amorphous In-Ga-Zn-O (In:Ga:Zn = 5:1:3), In atom (bonded to 5 O; 3.39 Å from the defect) at interstitial H (charge +1; as a hydroxyl; nearest metals Zn at 2.4 Å, In at 2.6 Å, Ga at 2.6 Å, In at 2.8 Å and In at 3.1 Å) by LAK on r²SCAN geometries (remark: such values missed their lab check, which had only other elements; a learned potential made the glass; the sign means little, as η is near 1) => ¹¹⁵In quadrupolar coupling constant C_Q -164 MHz
amorphous oxide of In and Ga in the atomic ratio 2:1, In atom (bonded to 5 O at 2.08 to 2.21 Å), defect-free, melt-quenched sample 1 by HSE06 on r²SCAN geometries (remark: such values missed their lab check, which had only other elements; a learned potential made the glass) => ¹¹⁵In quadrupolar coupling constant C_Q 241 MHz
amorphous In-Ga-Zn-O (In:Ga:Zn = 2:1:3), In atom (bonded to 6 O at 2.14 to 2.32 Å), defect-free, melt-quenched sample 1 by LAK on r²SCAN geometries (remark: such values missed their lab check, which had only other elements; a learned potential made the glass) => ¹¹⁵In quadrupolar coupling constant C_Q -156 MHz
amorphous In-Ga-Zn-O (In:Ga:Zn = 1:3:2), In atom (bonded to 5 O at 2.05 to 2.25 Å), defect-free, melt-quenched sample 3 by r²SCAN (remark: such values missed their lab check, which had only other elements; a learned potential made the glass) => ¹¹⁵In quadrupolar coupling constant C_Q -231 MHz, asymmetry parameter η of the electric field gradient tensor 0.28
amorphous In-Ga-Zn-O (In:Ga:Zn = 4:1:1), In atom (bonded to 5 O; 3.19 Å from the defect) at an O vacancy (charge +2; the missing O was bonded to 2 In and 1 Ga; nearest metals In at 2.1 Å, In at 2.2 Å, Ga at 2.2 Å, In at 3.2 Å and In at 3.9 Å) by HSE06 on r²SCAN geometries (remark: such values missed their lab check, which had only other elements; a learned potential made the glass) => ¹¹⁵In quadrupolar coupling constant C_Q 194 MHz
amorphous In-Ga-Zn-O (In:Ga:Zn = 2:1:2), In atom (bonded to 4 O; to 5 O without the defect; 2.59 Å from the defect) at an O vacancy holding one H (charge +1; as H on metal; the missing O was bonded to 3 In and 1 Zn; nearest metals Zn at 1.8 Å, In at 2.2 Å, In at 2.4 Å, In at 2.6 Å and In at 3.2 Å) by r²SCAN (remark: such values missed their lab check, which had only other elements; a learned potential made the glass; the sign means little, as η is near 1) => ¹¹⁵In quadrupolar coupling constant C_Q 235 MHz, asymmetry parameter η of the electric field gradient tensor 0.90
amorphous In-Ga-Zn-O (In:Ga:Zn = 2:1:1), In atom (bonded to 6 O at 2.14 to 2.29 Å), defect-free, melt-quenched sample 5 by LAK on r²SCAN geometries (remark: such values missed their lab check, which had only other elements; a learned potential made the glass; the sign means little, as η is near 1) => ¹¹⁵In quadrupolar coupling constant C_Q 90 MHz
amorphous InGaZnO4, In atom (bonded to 6 O; 3.27 Å from the defect) at an O vacancy holding two H (charge 0; as two H on metals; the missing O was bonded to 3 In and 1 Zn; nearest metals In at 1.8 Å, Zn at 2.0 Å, In at 2.2 Å, In at 2.6 Å and Ga at 3.5 Å) by r²SCAN (remark: such values missed their lab check, which had only other elements; a learned potential made the glass; includes a lasting rearrangement of the glass) => ¹¹⁵In quadrupolar coupling constant C_Q -131 MHz, asymmetry parameter η of the electric field gradient tensor 0.70
amorphous In-Ga-Zn-O (In:Ga:Zn = 4:2:3), In atom (bonded to 5 O at 2.04 to 2.31 Å), defect-free, melt-quenched sample 4 by HSE06 on r²SCAN geometries (remark: such values missed their lab check, which had only other elements; a learned potential made the glass) => ¹¹⁵In quadrupolar coupling constant C_Q -249 MHz
amorphous oxide of In and Ga in the atomic ratio 3:1, In atom (bonded to 6 O; 3.31 Å from the defect) at an O vacancy holding two H (charge +2; as one H on metal and a hydroxyl; the missing O was bonded to 3 In; nearest metals In at 1.8 Å, In at 2.2 Å, In at 2.3 Å, In at 3.7 Å and In at 3.7 Å) by r²SCAN (remark: such values missed their lab check, which had only other elements; a learned potential made the glass) => ¹¹⁵In quadrupolar coupling constant C_Q 162 MHz, asymmetry parameter η of the electric field gradient tensor 0.53
amorphous In-Ga-Zn oxide (In:Ga:Zn = 1:1:2), In atom (bonded to 5 O; 2.84 Å from the defect) at an O vacancy holding one H (charge +1; as H on metal; the missing O was bonded to 1 In and 2 Zn; nearest metals Zn at 1.8 Å, Zn at 1.9 Å, In at 2.8 Å, Zn at 2.8 Å and Zn at 3.3 Å) by HSE06 on r²SCAN geometries (remark: such values missed their lab check, which had only other elements; a learned potential made the glass) => ¹¹⁵In quadrupolar coupling constant C_Q -483 MHz
amorphous In2O3, In atom (bonded to 6 O at 2.05 to 2.54 Å), defect-free, quenched sample 3 by HSE06 on r²SCAN geometries (remark: such values missed their lab check, which had only other elements; a learned potential made the glass) => ¹¹⁵In quadrupolar coupling constant C_Q 315 MHz
amorphous In-Ga-Zn-O (In:Ga:Zn = 3:1:1), In atom (bonded to 5 O; 3.10 Å from the defect) at interstitial H (charge -1; as H on metal; nearest metals Zn at 1.7 Å, In at 1.9 Å, Zn at 2.5 Å, Ga at 3.0 Å and In at 3.1 Å) by HSE06 on r²SCAN geometries (remark: such values missed their lab check, which had only other elements; a learned potential made the glass; usually not the lowest form at this charge) => ¹¹⁵In quadrupolar coupling constant C_Q -256 MHz
amorphous oxide of In and Zn in the atomic ratio 2:1, In atom (bonded to 5 O; 3.62 Å from the defect) at an O vacancy holding one H (charge +1; as H on metal; the missing O was bonded to 3 In; nearest metals In at 2.0 Å, In at 2.1 Å, In at 2.8 Å, In at 3.3 Å and In at 3.7 Å) by HSE06 on r²SCAN geometries (remark: such values missed their lab check, which had only other elements; a learned potential made the glass) => ¹¹⁵In quadrupolar coupling constant C_Q 263 MHz
amorphous In-Ga-Zn oxide (In:Ga:Zn = 3:1:2), In atom (bonded to 6 O at 2.14 to 2.38 Å), defect-free, quenched sample 7 by r²SCAN (remark: such values missed their lab check, which had only other elements; a learned potential made the glass) => ¹¹⁵In quadrupolar coupling constant C_Q -132 MHz, asymmetry parameter η of the electric field gradient tensor 0.25
amorphous oxide of In and Zn in the atomic ratio 1:2, In atom (with a share of the trapped electrons; neighbours O at 2.17, 2.20, 2.34 and 2.45 Å; nearest metal Zn at 2.68 Å; 2.53 Å from the defect) at interstitial H (charge -1; as a hydroxyl; nearest metals Zn at 2.5 Å, Zn at 2.5 Å, In at 2.5 Å, Zn at 2.6 Å and Zn at 2.8 Å) by r²SCAN (remark: such values missed their lab check, which had only other elements; a learned potential made the glass; metals trap two of the electrons, and in HSE06 such forms are almost never as stable as charge +1) => ¹¹⁵In quadrupolar coupling constant C_Q -381 MHz, asymmetry parameter η of the electric field gradient tensor 0.28
amorphous oxide of In and Zn in the atomic ratio 1:3, In atom (bonded to 6 O at 2.15 to 2.22 Å), defect-free, melt-quenched sample 1 by LAK on r²SCAN geometries (remark: such values missed their lab check, which had only other elements; a learned potential made the glass) => ¹¹⁵In quadrupolar coupling constant C_Q 77 MHz
amorphous In-Ga-Zn-O (In:Ga:Zn = 5:1:6), In atom (bonded to 4 O and 1 H; to 5 O without the defect; 2.17 Å from the defect) at interstitial H (charge -1; as H on metal; nearest metals In at 2.1 Å, In at 2.2 Å, In at 2.2 Å, In at 2.9 Å and Zn at 2.9 Å) by r²SCAN (remark: such values missed their lab check, which had only other elements; a learned potential made the glass; usually not the lowest form at this charge) => ¹¹⁵In quadrupolar coupling constant C_Q -241 MHz, asymmetry parameter η of the electric field gradient tensor 0.49
amorphous oxide of In and Ga in the atomic ratio 1:1, In atom (bonded to 4 O; 3.15 Å from the defect) at interstitial H (charge +1; as a hydroxyl; nearest metals Ga at 2.4 Å, Ga at 2.5 Å, In at 2.5 Å, In at 2.6 Å and Ga at 3.1 Å) by HSE06 on r²SCAN geometries (remark: such values missed their lab check, which had only other elements; a learned potential made the glass) => ¹¹⁵In quadrupolar coupling constant C_Q 264 MHz
amorphous oxide of In and Zn in the atomic ratio 5:1, In atom (bonded to 6 O at 2.11 to 2.59 Å), defect-free, melt-quenched sample 1 by HSE06 on r²SCAN geometries (remark: such values missed their lab check, which had only other elements; a learned potential made the glass) => ¹¹⁵In quadrupolar coupling constant C_Q -215 MHz
amorphous In-Ga-Zn-O (In:Ga:Zn = 2:3:1), In atom (bonded to 6 O; to 5 O without the defect; 3.58 Å from the defect) at an O vacancy holding two H (charge 0; as two H on metals; the missing O was bonded to 2 In, 1 Ga and 1 Zn; nearest metals In at 1.8 Å, Ga at 2.1 Å, Zn at 2.4 Å, In at 2.4 Å and In at 3.4 Å) by LAK on r²SCAN geometries (remark: such values missed their lab check, which had only other elements; a learned potential made the glass) => ¹¹⁵In quadrupolar coupling constant C_Q 298 MHz
amorphous In-Ga-Zn-O (In:Ga:Zn = 10:1:1), In atom (bonded to 5 O; 3.12 Å from the defect) at interstitial H (charge +1; as a hydroxyl; nearest metals In at 2.6 Å, In at 2.6 Å, Ga at 2.7 Å, In at 3.1 Å and Zn at 3.2 Å) by HSE06 on r²SCAN geometries (remark: such values missed their lab check, which had only other elements; a learned potential made the glass) => ¹¹⁵In quadrupolar coupling constant C_Q 122 MHz
amorphous In-Ga-Zn oxide (In:Ga:Zn = 2:2:1), In atom (bonded to 6 O at 2.05 to 2.46 Å), defect-free, quenched sample 2 by r²SCAN with semicore states (remark: such values missed their lab check, which had only other elements; a learned potential made the glass) => ¹¹⁵In quadrupolar coupling constant C_Q 327 MHz
amorphous oxide of In and Ga in the atomic ratio 1:5, In atom (with a share of the trapped electrons; neighbours O at 2.09, 2.12 and 2.19 Å; nearest metal Ga at 2.48 Å; 2.64 Å from the defect) at interstitial H (charge -1; as a hydroxyl; nearest metals Ga at 2.3 Å, Ga at 2.4 Å, In at 2.6 Å, Ga at 2.8 Å and Ga at 3.0 Å) by r²SCAN (remark: such values missed their lab check, which had only other elements; a learned potential made the glass; metals trap two of the electrons, and in HSE06 such forms are almost never as stable as charge +1) => ¹¹⁵In quadrupolar coupling constant C_Q -399 MHz, asymmetry parameter η of the electric field gradient tensor 0.87